First-principles data

- Ir4BeB2P in I4/mcm, (001) surface: DFT-PBEsol vacuum work function 4.99 eV
- Zn4Ti3Ge3O16 in P1: DFT (r2SCAN) optical dielectric constant calculated with r2SCAN 4.66
- monoclinic HfSnO4 in P2/c, #13: r2SCAN+rVV10 V/N 12.0 A^3/atom
- trigonal Ti2Nb2InSnB6 in P3m1, #156: DFT (r2SCAN) theoretical density 6.79 g/cc, energy above the lowest-energy combination of other phases 79 meV per atom, cohesive energy (E_coh) 6.18 eV atom⁻¹, electronic density of states at the Fermi level N(E_F) 0.25 per eV per atom